We ran PBEsol on RbNaZnO2 (I4mm) and found that its calculated smallest direct gap is 1.700 eV.
When AlIn₃P₂Sb₂ (Pmm2, No. 25) is calculated with SCAN0, the calculated smallest direct gap is 1.564 eV.
When the barium zinc hydride Ba₂ZnH₆ (P-3m1, No. 164) (-1.2% biaxial strain in the (0001) plane) is calculated with HSE06, the calculated smallest direct gap is 2.775 eV.
We ran HISS on MgPb₄Se₂Te₃ (R3m, No. 160) and found that its calculated smallest direct gap is 1.266 eV and its mh* (harmonic average over directions) is 0.171 m_e.
We ran r2SCAN on HfTiGe2O8 (I-4) (at 4 GPa) and found that its calculated smallest direct gap is 3.093 eV.
We ran HSE06 on the cesium rubidium potassium iodide CsRbK₂I₄ (P2/m, No. 10) (at 2 GPa) and found that its calculated smallest direct gap is 5.145 eV.
We ran HSE06 on AlB₂GaN₄ (Cm, No. 8) and found that its calculated smallest direct gap is 5.438 eV.
When CdS₂TeZn₂ (P3m1, No. 156) is calculated with GW (G₀W₀@HSE06), the calculated smallest direct gap is 1.583 eV.